BaZn₁₂ (space group I4/mmm, no. 139)
functional: r2SCAN
permittivity at 633 nm (ε1): -23
permittivity at 633 nm (ε2): 38

Y₂NiRh (space group Amm2, no. 38)
functional: r2SCAN
permittivity at 633 nm (ε1): -4.2
permittivity at 633 nm (ε2): 26

SrIn₄Sn (space group P6/mmm, no. 191)
functional: r2SCAN
permittivity at 633 nm (ε1): -29
permittivity at 633 nm (ε2): 27

ZrTa2Al (space group P4mm)
functional: r2SCAN
permittivity at 633 nm (ε1): 4.9
permittivity at 633 nm (ε2): 26